DFT results

Task: estimate the r²SCAN+rVV10 result for the reaction O-H* + (O)2HfCl2* → (O)3HfCl* + HCl (later ligand exchange; following O-H* + HfCl4 → O-HfCl3* + HCl and then O-H* + O-HfCl3* → (O)2HfCl2* + HCl; the grafted Hf is bonded to two O and one OH of the surface) on a-SiO2 surface, OH coverage 4.1 nm⁻² (lateral cell area of 1.45 nm²) (remark: this method missed its lab check on barriers; one patch of a glass that a learned potential made).
Answer: E_a 0.97 eV, E_a,rev (from adsorbed products) 0.31 eV and energetic span of the reaction path, desorption included (largest rise from any state to a later one) 1.32 eV

Task: estimate the rev-vdW-DF2//r²SCAN+rVV10 result for the reaction Si4H10(g) → Si2H5* + Si2H5* (dissociative adsorption) at the two atoms of one dimer (bare Si and bare Si) on otherwise H-terminated Si(001)-(2×1) (lateral cell area of 2.36 nm²) (remark: r2SCAN+rVV10 missed its lab check on barriers; a lower path may exist).
Answer: E_a from the adsorbed state 0.89 eV, ΔE‡ measured from the infinitely separated reactants 0.14 eV, reverse barrier 2.80 eV and overall energy barrier (largest rise from any state to a later one) 0.89 eV